We ran ωB97M(2)//PBE0-D3(BJ) on the gas-phase reaction NbCl4(OEt) → NbCl4 + OEt (remark: not checked against measurements) and found that its bond strength as the dissociation enthalpy at T = 298 K is 333.3 kJ mol⁻¹.
When the gas-phase reaction Ir(MeCp)(chd) → Ir(MeCp) + chd (chd: 1,3-cyclohexadiene) is calculated with PBE0-D3(BJ) (remark: not checked against measurements), the bond strength as the dissociation enthalpy at T = 298 K is 466.5 kJ mol⁻¹ and the reaction entropy at a temperature of 298 K and a pressure of 1 bar is 220 J/(mol K).
We ran PBE0-D3(BJ) on the gas-phase reaction BiMe2Cl → BiMe2 + Cl (remark: not checked against measurements) and found that its bond strength as the dissociation enthalpy at T = 298 K is 329.4 kJ mol⁻¹ and its reaction entropy at a temperature of 298 K and a pressure of 1 bar is 126 J/(mol K).
When the gas-phase reaction Al(allyl)Me2 → AlMe2 + allyl is calculated with CCSD(T)//PBE0-D3(BJ) (remark: not checked against measurements; the program warned about an electronic state), the bond strength as the dissociation enthalpy at T = 298 K is 287.9 kJ mol⁻¹.
We ran r2SCAN-D4//PBE0-D3(BJ) on the gas-phase reaction WOF4(thf) → WOF4 + THF (thf: tetrahydrofuran) (remark: this method missed its lab check) and found that its bond strength as the dissociation enthalpy at T = 298 K is 95.2 kJ mol⁻¹.
When the gas-phase reaction AlMe2Cl(NCMe) → AlMe2Cl + MeCN (NCMe: acetonitrile) is calculated with PBE0-D3(BJ) (remark: this method missed its lab check), the bond strength as the dissociation enthalpy at T = 298 K is 83.9 kJ mol⁻¹ and the reaction entropy at a temperature of 298 K and a pressure of 1 bar is 144 J/(mol K).
We ran PBE0-D3(BJ) on the gas-phase reaction HfCl4(NHMe2) → HfCl4 + HNMe2 (remark: not checked against measurements) and found that its bond strength as the dissociation enthalpy at T = 298 K is 103.8 kJ mol⁻¹ and its reaction entropy at a temperature of 298 K and a pressure of 1 bar is 161 J/(mol K).
We ran ωB97M-V//PBE0-D3(BJ) on the gas-phase reaction Ga(iPr-amd) → Ga + iPr-amd (iPr-amd: N,N'-diisopropylacetamidinato) (remark: not checked against measurements) and found that its bond strength as the dissociation enthalpy at T = 298 K is 352.7 kJ mol⁻¹, its G(products) − G(reactants) at 298 K and 1 bar is 316 kJ mol⁻¹, its G(products) − G(reactants) at 500 K and 1 bar is 288 kJ mol⁻¹ and its G(products) − G(reactants) at 700 K and 1 bar is 260 kJ mol⁻¹.
We ran PBE0-D3(BJ) on the gas-phase reaction V(NEtMe)4 → V(NEtMe)3 + NEtMe (remark: not checked against measurements) and found that its bond strength as the dissociation enthalpy at T = 298 K is 270.2 kJ mol⁻¹ and its reaction entropy at a temperature of 298 K and a pressure of 1 bar is 207 J/(mol K).
We ran r2SCAN-D4//PBE0-D3(BJ) on the gas-phase reaction VI → V + I (remark: a ground state's spin is unsure) and found that its bond strength as the dissociation enthalpy at T = 298 K is 346.4 kJ mol⁻¹.
We ran r2SCAN-D4//PBE0-D3(BJ) on the gas-phase reaction AlH3(NH2Me) → AlH3 + MeNH2 (remark: this method missed its lab check) and found that its bond strength as the dissociation enthalpy at T = 298 K is 134.1 kJ mol⁻¹.
When the gas-phase reaction YCl3(CO) → YCl3 + CO is calculated with ωB97M(2)//PBE0-D3(BJ) (remark: not checked against measurements), the bond strength as the dissociation enthalpy at T = 298 K is 59.9 kJ mol⁻¹.
When the gas-phase reaction La(thd)3 → La(thd)2 + thd (thd: 2,2,6,6-tetramethyl-3,5-heptanedionato) is calculated with ωB97M(2)//PBE0-D3(BJ) (remark: not checked against measurements; the functionals disagree widely), the bond strength as the dissociation enthalpy at T = 298 K is 528.6 kJ mol⁻¹.
We ran PBE0-D3(BJ) on the gas-phase reaction TiCl3Br → TiCl2Br + Cl and found that its bond strength as the dissociation enthalpy at T = 298 K is 368.9 kJ mol⁻¹ and its reaction entropy at a temperature of 298 K and a pressure of 1 bar is 145 J/(mol K).
We ran r2SCAN-D4//PBE0-D3(BJ) on the gas-phase reaction GeH2(C2H4) → GeH2 + C2H4 (remark: not checked against measurements) and found that its bond strength as the dissociation enthalpy at T = 298 K is 103.4 kJ mol⁻¹.
We ran r2SCAN-D4//PBE0-D3(BJ) on the gas-phase reaction Ta(vinyl)Cl4 → TaCl4 + vinyl (remark: not checked against measurements) and found that its bond strength as the dissociation enthalpy at T = 298 K is 250.5 kJ mol⁻¹.